Calculated properties

At the LAK on r2SCAN geometries level, an O atom (of a hydroxyl; neighbours Zn at 1.96 Å (which has 5 O), In at 2.14 Å (5 O); H at 0.987 Å; 0.99 Å from the defect) at interstitial H (charge -1; as a hydroxyl; nearest metals Zn at 2.3 Å, In at 2.6 Å, Zn at 2.9 Å, In at 2.9 Å and Ga at 2.9 Å) in a-InGaZnO4 at a low density of 5.53 g/cm³ (remark: such values missed their lab check; a learned potential made the glass; metals trap two of the electrons, and in HSE06 such forms are almost never as stable as charge +1) shows a quadrupole coupling C_Q of ¹⁷O of -5.43 MHz and a field-gradient asymmetry η of 0.66.

According to r²SCAN, an O atom (bonded to 3 Zn; 2.10 Å from the defect) at interstitial H (charge -1; as a hydroxyl; nearest metals Zn at 2.5 Å, Zn at 2.6 Å, Zn at 2.7 Å, Zn at 3.0 Å and Zn at 3.0 Å) in a-GaZnO (Ga:Zn = 1:5) (remark: such values missed their lab check; a learned potential made the glass; it may ionize in a larger cell; metals trap two of the electrons, and in HSE06 such forms are almost never as stable as charge +1) has a quadrupole coupling C_Q of ¹⁷O of 1.92 MHz and a field-gradient asymmetry η of 0.68.

According to r²SCAN, an O atom (bonded to 2 Ga and 1 Zn; 3.31 Å from the defect) at an O vacancy holding one H (charge -1; as H on metal; the missing O was bonded to 2 Ga and 1 Zn; nearest metals Ga at 1.4 Å, Zn at 1.5 Å, Ga at 2.1 Å, Zn at 3.1 Å and Ga at 3.3 Å) in a-GaZnO (Ga:Zn = 2:1) (remark: such values missed their lab check; a learned potential made the glass; metals trap two of the electrons, and in HSE06 such forms are almost never as stable as charge +1) has a quadrupole coupling C_Q of ¹⁷O of 4.29 MHz and a field-gradient asymmetry η of 0.37.

According to HSE06 on r2SCAN geometries, an O atom (bonded to 4 In at 2.03 to 2.21 Å) in In2O3 in the amorphous phase (pristine structure from quench run 1) (remark: such values missed their lab check; a learned potential made the glass) has a quadrupole coupling C_Q of ¹⁷O of -2.60 MHz.

At the r2SCAN with semicore states level, an O atom (bonded to 3 In at 2.09 to 2.10 Å) in amorphous 5:1:6 indium-gallium-zinc oxide (pristine structure from quench run 3) (remark: such values missed their lab check; a learned potential made the glass) shows a quadrupole coupling C_Q of ¹⁷O of 4.65 MHz.

At the LAK on r2SCAN geometries level, an O atom (bonded to 3 Ga at 1.92 to 2.03 Å) in Ga2O3 in the amorphous phase (pristine structure from quench run 2) (remark: such values missed their lab check; a learned potential made the glass) shows a quadrupole coupling C_Q of ¹⁷O of 3.16 MHz.

At the r²SCAN level, an O atom (bonded to 1 In and 2 Ga; to 2 In and 1 Ga without the defect; 2.98 Å from the defect) at an O vacancy holding one H (charge +1; as H on metal; the missing O was bonded to 1 In and 2 Ga; nearest metals Ga at 1.8 Å, Ga at 2.2 Å, In at 2.5 Å, Ga at 2.8 Å and In at 3.6 Å) in a-InGaO (In:Ga = 1:1) (remark: such values missed their lab check; a learned potential made the glass) shows a quadrupole coupling C_Q of ¹⁷O of 4.39 MHz and a field-gradient asymmetry η of 0.25.

At the HSE06 on r2SCAN geometries level, an O atom (bonded to 2 Ga and 1 Zn; 2.93 Å from the defect) at interstitial H (charge -1; as H on metal; nearest metals Ga at 1.6 Å, Zn at 2.4 Å, Ga at 3.0 Å, Ga at 3.2 Å and Zn at 3.3 Å) in amorphous Ga-Zn oxide (Ga:Zn = 1:1) (remark: such values missed their lab check; a learned potential made the glass; usually not the lowest form at this charge) shows a quadrupole coupling C_Q of ¹⁷O of 5.15 MHz.

At the HSE06 on r2SCAN geometries level, an O atom (bonded to 3 Ga; 3.51 Å from the defect) at interstitial H (charge -1; as a hydroxyl; nearest metals Zn at 2.4 Å, Zn at 2.5 Å, Zn at 2.6 Å, Ga at 2.6 Å and Zn at 3.0 Å) in amorphous 1:3:6 indium-gallium-zinc oxide (remark: such values missed their lab check; a learned potential made the glass; metals trap two of the electrons, and in HSE06 such forms are almost never as stable as charge +1; includes a lasting rearrangement of the glass) shows a quadrupole coupling C_Q of ¹⁷O of 6.18 MHz.

According to LAK on r2SCAN geometries, an O atom (bonded to 1 In and 2 Ga at 1.84 to 2.07 Å) in a-InGaO (In:Ga = 2:1) (pristine structure from quench run 1) (remark: such values missed their lab check; a learned potential made the glass) has a quadrupole coupling C_Q of ¹⁷O of 4.90 MHz.

At the LAK on r2SCAN geometries level, an O atom (bonded to 1 In and 2 Ga; 2.85 Å from the defect) at interstitial H (charge -1; as a hydroxyl; nearest metals Zn at 2.3 Å, Ga at 2.5 Å, Zn at 2.6 Å, In at 2.8 Å and Zn at 2.9 Å) in amorphous 4:2:3 indium-gallium-zinc oxide (remark: such values missed their lab check; a learned potential made the glass; it may ionize in a larger cell; metals trap two of the electrons, and in HSE06 such forms are almost never as stable as charge +1; includes a lasting rearrangement of the glass) shows a quadrupole coupling C_Q of ¹⁷O of 5.70 MHz.

At the HSE06 on r2SCAN geometries level, an O atom (bonded to 4 Ga; 3.27 Å from the defect) at an O vacancy (charge +2; the missing O was bonded to 3 In and 1 Ga; nearest metals In at 2.2 Å, Ga at 2.3 Å, In at 2.3 Å, In at 2.8 Å and Ga at 3.1 Å) in amorphous In-Ga oxide (In:Ga = 3:1) (remark: such values missed their lab check; a learned potential made the glass) shows a quadrupole coupling C_Q of ¹⁷O of -1.77 MHz.

According to LAK on r2SCAN geometries, an O atom (bonded to 3 In at 2.07 to 2.14 Å) in amorphous In-Ga-Zn oxide (In:Ga:Zn = 3:1:2) (defect-free, quenched sample 4) (remark: such values missed their lab check; a learned potential made the glass) has a quadrupole coupling C_Q of ¹⁷O of 2.44 MHz.

At the r²SCAN level, an O atom (bonded to 2 In and 2 Zn; 3.30 Å from the defect) at an O vacancy holding two H (charge +2; as one H on metal and a hydroxyl; the missing O was bonded to 3 In and 1 Zn; nearest metals Zn at 1.9 Å, In at 2.2 Å, In at 2.2 Å, In at 2.7 Å and Zn at 3.3 Å) in a-InZnO (In:Zn = 1:1) (remark: such values missed their lab check; a learned potential made the glass; the structure isn't a minimum in HSE06) shows a quadrupole coupling C_Q of ¹⁷O of -1.76 MHz and a field-gradient asymmetry η of 0.56.

According to r²SCAN, an O atom (neighbours Ga at 1.87 Å (which has 5 O), Ga at 1.87 Å (4 O), In at 2.14 Å (6 O); 2.33 Å from the defect) at interstitial H (charge -1; as H on metal; nearest metals In at 1.8 Å, Ga at 1.8 Å, Zn at 2.8 Å, Ga at 3.0 Å and In at 3.1 Å) in amorphous In-Ga-Zn oxide (In:Ga:Zn = 2:3:1) (remark: such values missed their lab check; a learned potential made the glass; usually not the lowest form at this charge) has a quadrupole coupling C_Q of ¹⁷O of 6.54 MHz and a field-gradient asymmetry η of 0.19.

At the HSE06 on r2SCAN geometries level, an O atom (bonded to 2 In and 1 Ga; 3.37 Å from the defect) at interstitial H (charge -1; as a hydroxyl; nearest metals Ga at 2.4 Å, In at 2.5 Å, Ga at 3.0 Å, In at 3.3 Å and Ga at 3.3 Å) in amorphous 1:2:1 indium-gallium-zinc oxide (remark: such values missed their lab check; a learned potential made the glass; metals trap two of the electrons, and in HSE06 such forms are almost never as stable as charge +1; includes a lasting rearrangement of the glass) shows a quadrupole coupling C_Q of ¹⁷O of 5.73 MHz.

According to LAK on r2SCAN geometries, an O atom (bonded to 1 In, 1 Ga and 1 Zn at 1.84 to 2.12 Å) in amorphous 4:1:1 indium-gallium-zinc oxide (pristine structure from quench run 2) (remark: such values missed their lab check; a learned potential made the glass) has a quadrupole coupling C_Q of ¹⁷O of 5.12 MHz.

According to LAK on r2SCAN geometries, an O atom (bonded to 1 In and 2 Ga at 1.83 to 2.18 Å) in a-InGaO (In:Ga = 1:5) (pristine structure from quench run 2) (remark: such values missed their lab check; a learned potential made the glass) has a quadrupole coupling C_Q of ¹⁷O of 5.82 MHz.

According to LAK on r2SCAN geometries, an O atom (bonded to 2 In and 1 Ga; 3.83 Å from the defect) at an O vacancy holding one H (charge +1; as H on metal; the missing O was bonded to 1 In, 1 Ga and 1 Zn; nearest metals Zn at 1.8 Å, In at 2.2 Å, Ga at 2.7 Å, Zn at 3.3 Å and Zn at 3.7 Å) in amorphous 1:3:2 indium-gallium-zinc oxide (remark: such values missed their lab check; a learned potential made the glass) has a quadrupole coupling C_Q of ¹⁷O of 3.59 MHz.

At the r2SCAN with semicore states level, an O atom (bonded to 4 Ga at 1.84 to 2.28 Å) in amorphous In-Ga-Zn oxide (In:Ga:Zn = 1:4:1) (defect-free, quenched sample 1) (remark: such values missed their lab check; a learned potential made the glass) shows a quadrupole coupling C_Q of ¹⁷O of 4.35 MHz.

At the LAK on r2SCAN geometries level, an O atom (bonded to 2 In and 1 Ga; 3.53 Å from the defect) at interstitial H (charge -1; as a hydroxyl; nearest metals In at 2.5 Å, In at 2.6 Å, In at 2.8 Å, Zn at 2.8 Å and Ga at 3.0 Å) in amorphous 1:1:2 indium-gallium-zinc oxide (remark: such values missed their lab check; a learned potential made the glass; metals trap two of the electrons, and in HSE06 such forms are almost never as stable as charge +1; includes a lasting rearrangement of the glass) shows a quadrupole coupling C_Q of ¹⁷O of 3.64 MHz.

At the HSE06 on r2SCAN geometries level, an O atom (bonded to 3 In; 3.70 Å from the defect) at an O vacancy holding one H (charge -1; as H on metal; the missing O was bonded to 2 In, 1 Ga and 1 Zn; nearest metals Ga at 2.0 Å, In at 2.2 Å, In at 2.2 Å, Zn at 2.3 Å and In at 3.4 Å) in amorphous 5:1:3 indium-gallium-zinc oxide (remark: such values missed their lab check; a learned potential made the glass; it may ionize in a larger cell; metals trap two of the electrons, and in HSE06 such forms are almost never as stable as charge +1) shows a quadrupole coupling C_Q of ¹⁷O of -3.97 MHz.

At the LAK on r2SCAN geometries level, an O atom (bonded to 1 Ga and 2 Zn; 3.06 Å from the defect) at interstitial H (charge -1; as H on metal; nearest metals Zn at 1.7 Å, Zn at 1.7 Å, In at 2.5 Å, Ga at 3.0 Å and Zn at 3.2 Å) in amorphous 2:1:1 indium-gallium-zinc oxide (remark: such values missed their lab check; a learned potential made the glass; usually not the lowest form at this charge) shows a quadrupole coupling C_Q of ¹⁷O of 3.98 MHz.

According to r²SCAN, an O atom (bonded to 3 Ga; 3.48 Å from the defect) at an O vacancy holding two H (charge +2; as one H on metal and a hydroxyl; the missing O was bonded to 3 Ga; nearest metals Ga at 1.8 Å, Ga at 1.9 Å, Ga at 2.2 Å, Ga at 3.4 Å and Ga at 3.7 Å) in amorphous Ga-Zn oxide (Ga:Zn = 5:1) (remark: such values missed their lab check; a learned potential made the glass) has a quadrupole coupling C_Q of ¹⁷O of 3.53 MHz and a field-gradient asymmetry η of 0.71.